First-principles data

PBEsol run on Hg₃S₄Sn (100) surface (I4̄2m), film thickness 12.0 Å finished: IP = 4.95 eV
sX-LDA run on F₆Pb₂Sr (001) surface (Immm), film thickness 18.6 Å finished: IP = 7.41 eV
HSE06 run on AuCsTe, thin (001)-oriented layer, slab thickness of about 14 Å finished: IP = 3.99 eV
r²SCAN+D3(BJ) run on ScSiTe3 (P-31m), sheet, 2 layers finished: IP = 5.62 eV
HSE06 run on ordered GaP₀.₈Sb₀.₂ (010) surface (Cm), film thickness 5.9 Å finished: IP = 5.61 eV
HISS run on F₆IrK (112̄0) surface (R3̄m), film thickness 7.6 Å finished: IP = 9.65 eV
HISS run on Ga₄In₂SeTe₅ (Cm), two-dimensional crystal, 2 monolayers (remark: doubtful) finished: IP = 5.58 eV
r²SCAN+rVV10 run on CaF₆Mn (010) surface (C2/m), film thickness 8.6 Å finished: IP = 8.01 eV
PBEsol run on CuGdO₂, thin (112̄0)-oriented layer, film thickness ~7 Å, plane indexed on the ordered lattice, Ga replacing the outermost Gd atoms finished: IP = 5.39 eV
r2SCAN run on I₂In (001) surface (Pnna), film thickness 11.0 Å finished: IP = 6.30 eV
r2SCAN run on In8Te2Se3S3, N substituting for Se (site 3 of 3) in a sheet, 1 in 6 (remark: doubtful) finished: IP = 5.64 eV
rev-vdW-DF2 run on NiO₂, S atom occupying an O lattice site (S_O) in a sheet, substitution level 1/24 (remark: doubtful) finished: IP = 7.91 eV